1. SrMgPt2Ge2 (P-3m1): r2SCAN volume-normalised absorption cross-section of a small spherical particle in water over 400–700 nm 25 μm²/μm³, volume-normalised absorption cross-section of a small spherical particle in water over 700–1350 nm 4.4 μm²/μm³
2. (C6H12N10)Cl2 (P-1): r2SCAN+rVV10 avg. Bader charge (C) 0.94 e, avg. Bader charge (H) 0.42 e, avg. Bader charge (N) -0.92 e, avg. Bader charge (Cl) -0.76 e
3. Ba2GaWO6 (R-3m): r2SCAN+U shifted to the HSE06 gap real part of the refractive index at 589 nm with the electric field perpendicular to c 2.15, nc(589 nm) 2.13
4. Ba5Y8Mn4O21 (I4/m): r2SCAN+U Ba 5p orbital occupancy per atom 5.8, occupied Ba 5p band center relative to the valence band maximum -12.56 eV, Y 4d orbital occupancy per atom 1.2, occupied Y 4d band center relative to the valence band maximum -3.96 eV, Mn 3d orbital occupancy per atom 5.2, occupied Mn 3d band center relative to the valence band maximum -3.00 eV
5. LaAgGe2S6 (C2/c): r2SCAN electric field gradient Vzz at Ag -17.1 ×10²¹ V/m², silver electric field gradient (EFG) asymmetry parameter 0.08, electric field gradient Vzz at La -8.95 ×10²¹ V/m², lanthanum electric field gradient (EFG) asymmetry parameter 0.53, magnitude of e²qQ/h at the La site 44.6 MHz, highest zero-field quadrupole resonance frequency of the La nuclei 9.27 MHz
6. YMgNi2Ga2 (P-3m1): r2SCAN ρλ along the worst axis 16.7 ×10⁻¹⁶ Ω m²
7. Tl2VIBr5 (Imm2): r2SCAN+U+rVV10 hole mass parallel to the c-axis 0.76 m₀, hole eff. mass (a direction) 0.88 m₀, mh* (∥ b) 0.97 m₀
8. Sc2Cu6Zn (P-3m1): r2SCAN electric field gradient Vzz at Sc 0.24 ×10²¹ V/m², scandium electric field gradient (EFG) asymmetry parameter 0.00, magnitude of e²qQ/h at the Sc site 1.26 MHz, highest zero-field quadrupole resonance frequency of the Sc nuclei 0.270 MHz, electric field gradient Vzz at Cu 2.31 ×10²¹ V/m², copper electric field gradient (EFG) asymmetry parameter 0.50